Q: What does r²SCAN give for trigonal ordered Ga0.5Al0.5N (P3m1, No. 156)?
A: The C11 is 385 GPa, the C12 is 136 GPa, the C13 is 98.5 GPa, the C33 is 404 GPa, the C44 is 107 GPa and the C14 is -2.0 GPa.

Q: What does r²SCAN give for monoclinic RuFeTe4 (P2/m, No. 10)?
A: The C11 is 187 GPa, the C12 is 72.0 GPa, the C13 is 48.1 GPa, the C22 is 198 GPa, the C23 is 36.5 GPa and the C33 is 245 GPa.

Task: estimate the r²SCAN result for Rb2(H3PO4)(SeO4) (Pc).
Answer: C11 39.4 GPa, C12 14.0 GPa, C13 11.8 GPa, C22 56.6 GPa, C23 13.2 GPa and C33 39.0 GPa

Q: What does r2SCAN+rVV10 give for monoclinic HgCu2GeTe3S (Cm, No. 8)?
A: The C11 is 91.7 GPa, the C12 is 30.6 GPa, the C13 is 50.2 GPa, the C22 is 101 GPa, the C23 is 49.1 GPa and the C33 is 75.9 GPa.